Computed values

La,Ge-codoped m-ZrO2 (P21/c), 12.5% La and 6.25% Ge per cation site, compensating V_O on 3.12% of O sites, fully relaxed, single Zr26La4Ge2O62 SQS
functional: hybrid DFT (HSE06)
remark: the monoclinic phase is strongly distorted
mean strain-clamped static permittivity, electronic plus ionic: 22.7
minimum principal static dielectric constant (clamped, constant strain): 18.6
intermediate principal component of the static permittivity tensor (clamped): 23.3
maximum principal static dielectric constant, strain-clamped: 26.1

(0001) surface of β-Si3N4 with NH2 and NH coverages of 6.0 and 6.0 nm⁻², C atom (in C13H17HfO; bonded to 3 H and C; one of 2 alike) of the adsorbed product of the step N-H* + Hf(MeCp)2Me(OMe) → N-Hf(MeCp)2(OMe)* + CH4, surface coverage 0.67 nm⁻²
functional: HSE06 ΔSCF on r2SCAN+rVV10 geometries
remark: its lab check passed, but had no case like this; the product may have lower forms
carbon 1s ionisation energy referred to the adsorbate-free surface's vacuum level after calibration against a single measured line: 289.76 eV

uncovered TiN(100) compared with amorphous SiO2 having an OH density of 4.1 nm⁻², initial uptake of tricarbonyl(trimethylenemethane)ruthenium after the inhibitor hexafluoroacetylacetone (enol) (100 Pa; a full layer wherever it stays), 10 Pa precursor partial pressure
functional: transition-state theory on r2SCAN+rVV10 (no better than guessing on published processes)
remark: this method missed its lab check on sticking probabilities; first steps on ideal surfaces, not a film's selectivity; one patch of a glass that a learned potential made; the limits are for a further step that takes 1 s or no time; the reference surface relaxed to a lower form; the slab has a lower form; this approach missed its lab check on selectivity; uptake on TiN(100) may be too low
lower limit of log10(uptake rate on TiN(100) / uptake rate on SiO2) at 250 °C: -30.4
lower limit of log10(uptake rate on TiN(100) / uptake rate on SiO2) at 350 °C: -25.6
upper bound on log10(r_TiN(100)/r_SiO2) at 250 °C: -28.9
upper bound on log10(r_TiN(100)/r_SiO2) at 350 °C: -22.3

the reaction CNH* → NH* + C* on Rh(111) precovered with 4.0 C per nm², 1.01 nm² cell
functional: harmonic transition-state theory on optB88-vdW//rev-vdW-DF2
remark: the same calculation in rev-vdW-DF2 missed its lab check on clean surfaces' barriers; the barrier may be too high, as the path starts above the reactants' lowest state; the layer rearranges into a higher form than its reference, and a lower one may exist
log10(k_1/s⁻¹), forward step, T = 200 °C: -9.5
log10(k_1/s⁻¹), forward step, T = 300 °C: -5.8
log10(k_1/s⁻¹), forward step, T = 400 °C: -3.2

bare amorphous InGaZnO4, surface Ga atom (bonded to 4 O, and to N of the adsorbate; 1.9 Å below the adsorbate-free surface's top heavy atom) beside intact adsorbed SiH(NMe2)3, coverage 0.86 per nm²
functional: PBEsol ΔSCF on r2SCAN+rVV10 geometries
remark: its lab check passed, but had no case like this; one small patch, and a learned potential made the glass; at best metastable, as a reacted form is lower; a bond of the surface opens
XPS chemical shift of Ga 2p3/2 from the substrate component: -0.06 eV

In adsorbed on free-standing monolayer 1T-PtSe2
functional: r2SCAN+rVV10
stable charge state at midgap Fermi level: 1 e

HfZrO4 [P21], Si on O's site, an ordered alloy, on the 2a site with 2 Zr + 1 Hf + 1 O neighbours at a mean 2.21 Å, with the pure elements as reservoirs
functional: r2SCAN with HSE06 band edges
remark: an unsure finite-size correction; not checked against measurements
formation energy ΔE_f with the Fermi level at the center of the bandgap: 5.91 eV
most stable charge state with the Fermi level at midgap: 6 e

gaseous SiH2(SMe)⁺, singlet, cation of: dihydrido(methanethiolato)silicon
functional: ωB97X-D3(BJ)
Hirshfeld charge of the silicon atom: 0.64 e
net Hirshfeld charge on each monatomic H ligand of the central Si: 0.02 e
Hirshfeld charge on the methanethiolato ligand: 0.33 e

clean Ru(0001) surface, reaction Ru(EtCp)2 → C14H17Ru* + H* (by C-H scission; Ru(EtCp)2 = bis(ethylcyclopentadienyl)ruthenium) at a full inhibitor layer of benzaldehyde (bound by benzaldehyde → C7H5O* + ½ H2; 2.5 per nm²), less one molecule per cell,, in-plane cell area 1.57 nm², pressure of the gas 10 Pa
functional: transition-state theory on rev-vdW-DF2//r2SCAN+rVV10
remark: not checked against measurements; assumes that the H is carried off; with estimated vibrations
log10(net TOF / s⁻¹) at 150 °C, without competing reactions: 4.1
log10(net TOF / s⁻¹) at 250 °C, without competing reactions: 3.5
log10(net TOF / s⁻¹) at 350 °C, without competing reactions: 2.8

one W adatom on freestanding perfect 1H-WSe2 monolayer with the in-plane lattice expanded by 2% biaxially
functional: RPBE on r2SCAN+rVV10 geometries
remark: the same calculation in r2SCAN+rVV10 missed its lab check; the top is a crossing of two electronic states
saddle-point energy for passing through, measured from the free-atom limit: -0.42 eV

GaF3(01-12), fivefold site, reaction Ga(acac)3* → Ga vacancy + Ga(acac)3(g) at a top Ga atom (originally bonded to 5 F), 2.01 nm² surface cell
functional: ωB97M-V//r2SCAN+rVV10
remark: not checked against measurements; a state may be metastable
energy to desorb the etch product: 3.58 eV

AlMe2Cl adsorbed on bare MgO(100), coverage 0.71 per nm², intact
functional: r2SCAN+rVV10
surface deformation energy: 0.60 eV
distortion energy of the adsorbate, E_dist,ads: 0.66 eV
interaction energy (E_int) of the distorted fragments, adsorbate and surface: -3.56 eV
non-local van der Waals contribution to the adsorption energy: -0.35 eV

hybrid organosilica glass (SiCOH) with CH2 substituted for one in four bridging oxygens (simulation cell Si32C16O48H32), reaction Si-O + HBr → Si-Br + H-O of one molecule with one Si-O bond, a single 1.64 Å bond, picked for its low TS energy, between the attacked Si (bound to 3 O, 1 C) and the leaving O (bound to 2 Si, bond angle 135°)
functional: rev-vdW-DF2 on r2SCAN+rVV10 geometries
remark: the same calculation in r2SCAN+rVV10 missed its lab check on reaction energies; the glass is a bond-switching model
E(product) − E(empty glass) − E(free molecule): 0.34 eV

single CH4 molecule on freestanding graphene with a pore formed by removing one six-carbon ring and substituting N for the 6 edge atoms
functional: transition-state theory on HSE06-D3(BJ) on r2SCAN+rVV10 geometries
remark: not checked against measurements; the molecule can also react with the sheet; rough, by a factor of ten or more; no tunnelling
log10 k (through-sheet barrier-crossing rate k in s⁻¹ per opening, from gas at 1 bar, 25 °C): -15.7
log10 k (through-sheet barrier-crossing rate k in s⁻¹ per opening, from gas at 1 bar, 400 °C): -3.7

the gas-phase dissociation InH2(OH2) → InH(OH2) + H
functional: B2GP-PLYP-D3(BJ)//ωB97X-D3(BJ)
remark: not checked against measurements
energy required to break the bond at T = 0 K: 1.38 eV

CH3CH2C on the Si-terminated (10-12) surface of TaSi2
functional: rev-vdW-DF2
net adsorbate charge (Bader partitioning of the electron density): -1.65 e
work-function difference between the surface with and without the adsorbate, one adsorbate per 1.53 nm²: -0.16 eV
top harmonic vibrational frequency of the adsorbed species: 3006 cm^-1

wurtzite aluminum nitride [No. 186], point defect Mn_Al, charge state 0, 4 unpaired spins, isotropic average
functional: PBEsol (partly with r2SCAN force constants) + T-matrix and Boltzmann transport
remark: the same calculation in r2SCAN missed its lab check; leaves out scattering by the defect's spin or reorientation; sensitive to a small gap between the defect's levels
defect density threshold for 10% suppression of κ_ph at T = 300 K: 3.4e+18 per cm³
defect density threshold for 50% suppression of κ_ph at T = 300 K: 5.6e+19 per cm³

a stack of orthorhombic Hf0.5Zr0.5O2 between W(001) electrodes with 6.0 more O per nm², interface 1
functional: DFT-PBEsol
remark: one small model of the interface; the same calculation in HSE06 failed its lab check
oxide conduction band minimum relative to the Fermi level: 1.06 eV

amorphous HfO2 with 6.7 OH per nm², chlorotrimethylsilane adsorbed, 1.19 nm² cell
functional: transition-state theory on ωB97M-V//r2SCAN+rVV10
remark: not checked against measurements; one patch of a glass that a learned potential made
k_B T² d ln k_des/dT for molecular desorption at 250 °C: 0.83 eV
log10 of the first-order rate constant for molecular desorption in s⁻¹ at 150 °C: 6.4
log10 of the first-order rate constant for molecular desorption in s⁻¹ at 250 °C: 8.3
log10 of the first-order rate constant for molecular desorption in s⁻¹ at 350 °C: 9.6
log10 of the first-order rate constant for molecular desorption in s⁻¹ at 450 °C: 10.5

amorphous In-Zn-O with In:Zn = 1:2, Zn atom (bonded to 4 O; 3.92 Å from the defect) at an O vacancy (charge 0; the missing O was bonded to 2 In and 2 Zn; nearest metals In at 1.5 Å, Zn at 1.9 Å, In at 2.6 Å, Zn at 3.0 Å and Zn at 3.0 Å)
functional: DFT (r2SCAN)
remark: not checked against measurements; a learned potential made the glass; with the core hole its sign may differ
Zn 1s XPS binding energy shift (initial-state approximation) referenced to the mean of all Zn sites in the defect-free film: 0.29 eV
initial-state Zn 1s core-level shift (CLS) from the same atom's binding energy in the pristine structure: -0.06 eV

ion-pair production in the gas phase (e + CoHCl → CoCl⁺ + H⁻ + e)
functional: PBE0-D3(BJ)//ωB97X-D3(BJ)
remark: not checked against measurements
thermodynamic threshold (T = 0 K): 10.66 eV

O2 adsorbed on dried amorphous SiO2, with strained, exposed Si and 1.4 free OH per nm², coverage 0.69 per nm², intact
functional: r2SCAN+rVV10
remark: this method missed its lab check; one small patch, and a learned potential made the glass; the surface is metastable, as it has a lower form
E_ads (negative for stable adsorption): -0.22 eV

C in place of one Sc atom in the top plane of the Sc-terminated ScSi(010) surface, axes c < a < b, C relaxes off the site
functional: rev-vdW-DF2
remark: this method missed its lab check on pure metals; reference state: run without spin, though it may be magnetic; reference state: metastable, as the impurity lies lower away from the site
segregation energy ΔE_seg referenced to a like site 4.8 Å beneath the surface (negative values favour this site): -1.40 eV

single-layer NbOI2 sheet with the NbOI2-type lattice, at -2% strain along the metal-oxygen chain axis with the other axis held, relaxed from a polar start
functional: DFT (LDA)
remark: not checked against measurements; it has no polar well
lattice constant along the metal-oxygen chain axis: 3.757 Å
lattice constant along the halogen-bridged axis: 7.402 Å
thickness d (outermost atomic plane to outermost atomic plane): 4.54 Å
metal dimerization (long minus short metal-metal distance across the halogen bridges): 1.242 Å
2D stress along the metal-oxygen chain axis (positive if tensile): -5.45 N/m
2D stress along the halogen-bridged axis (positive if tensile): -0.04 N/m

HfO2/GaN(0001), Ga atom (bonded to 1 H at 1.56 Å and 3 N at 1.97 to 1.99 Å; 0.8 Å into the GaN from the interface at the Ga face (0001) of GaN) in a stack
functional: hybrid DFT (HSE06)
remark: one small model of the interface
Ga IAO charge (ground state): 0.67 e

MoNF* → MoN* + F* on the Mo/N-terminated β-Mo2N(001) surface
functional: r2SCAN+rVV10//rev-vdW-DF2
remark: the same calculation in rev-vdW-DF2 missed its lab check
forward barrier E_a,fwd, referenced to the adsorbed reactant: 1.29 eV

atomic molybdenum on the Mo(110) surface precovered with oxygen at 8.0 atoms/nm², surface cell area 1.12 nm²
functional: rev-vdW-DF2
nearest-neighbour distance from adsorbate Mo to surface Mo: 2.42 Å

gas-phase negative ion formation via e⁻ + RuH2F2 → RuHF2 + H⁻
functional: ωB97M-V//ωB97X-D3(BJ)
remark: not checked against measurements
thermodynamic threshold (T = 0 K): 1.61 eV

LaNi5P3 [Cmcm], r2SCAN structure, axes a < c < b
functional: r2SCAN + Boltzmann transport with a constant relaxation time
remark: this method missed its lab check on Hall coefficients for a constant mean free path
ordinary Hall coefficient R_0 at 295 K in a weak field parallel to a (negative for electron-like carriers): 3.69 ×10⁻¹⁰ m³/C
ordinary low-field Hall coefficient R_H for B ∥ b at 295 K (negative for electrons): 0.000 ×10⁻¹⁰ m³/C
low-field ordinary Hall coefficient R_H at 295 K for B ∥ c: 3.01 ×10⁻¹⁰ m³/C
ordinary Hall coefficient R_0 in the weak-field limit at 295 K, averaged over directions (negative for electron-like carriers): 2.23 ×10⁻¹⁰ m³/C

decomposition of SiClF* to SiCl* + F* over silicon-terminated C54 TiSi2(111) with additional preadsorbed silicon (17.6 atoms/nm²), surface cell area 1.36 nm²
functional: harmonic transition-state theory on rev-vdW-DF2
remark: this method missed its lab check on clean surfaces' barriers; the surface itself rearranges; the layer rearranges into a lower form than its reference; an adsorbed state may be short-lived; the layer has a lower arrangement that the search missed; the search may have missed a lower arrangement of the layer
log10 of the reverse rate coefficient in s⁻¹ per surface site at 300 °C, for unit coverages of the reacting species: 5.6

surface reaction cyclo[CH(O)CHCHCHCH](a) → CHCHCHCHCHO(a) on the Ni(111) facet
functional: optB88-vdW//rev-vdW-DF2
remark: not checked against measurements
reaction energy with each species adsorbed separately: -0.19 eV

amorphous In-Ga-Zn oxide (In:Ga:Zn = 2:1:2), Ga atom (bonded to 4 O at 1.79 to 1.89 Å), defect-free, quenched sample 4
functional: r2SCAN with semicore states
remark: such values missed their lab check; a learned potential made the glass
⁷¹Ga quadrupole coupling constant (C_Q): 15.6 MHz